Simulation summary

MgTaPt2 (space group Pmm2) | r²SCAN | calculated band gap with spin-orbit coupling 0.00 eV
Cl6Fr2Po (space group Fm-3m) | r²SCAN+rVV10 | mean Bader basin volume (Fr) 41.0 Å³ | mean Bader basin volume (Po) 18.2 Å³ | mean Bader basin volume (Cl) 32.5 Å³